Computed values

The band of the antisymmetric C-H stretch of CH2 bonded to C and N (2 modes per cell) at the reacting site after the step O-H* + SiMe3(NEt2) → O-SiMe2(NEt2)* + CH4 on amorphous SiO2 surface with 4.1 OH groups per nm² (cell area 1.5 nm²) was studied in rev-vdW-DF2 (remark: one small patch, and a learned potential made the glass; the product may have lower forms), where its avg. bond length (stretching bonds) equals 1.104 Å.